Computed values

crystal & case & theory & remark & activation barrier from the adsorbed reactant [eV] \\
\hline
reaction MoCp(CO)2(NO)* → MoCp(CO)(NO)* + CO* on Mo(321) precovered with 1.8 (Cp) per nm² & surface cell area 1.67 nm² & RPBE//rev-vdW-DF2 & an adsorbed state may be short-lived & 0.43 \\
elementary step Ru(CH3C(CH)C(CH2)CH3)(ads) → Ru(ads) + CH3C(CH)C(CH2)CH3(ads) on the Ru(10-11) surface & - & optB88-vdW//rev-vdW-DF2 & the same calculation in rev-vdW-DF2 missed its lab check & 0.40 \\